Zn2SnO4 (P4122) with Ti on 6.25% of the Zn sites (1.5×10²¹ cm⁻³), periodic array of neutral dopants, site beside 6 O, at the undoped r2SCAN lattice, site symmetry 2, no spin-orbit coupling; HSE06 on r²SCAN geometries (remark: this method missed its lab check; the Fermi level is uncertain); Fermi level position above the VBM: 4.557 eV; optical band gap widening: 1.330 eV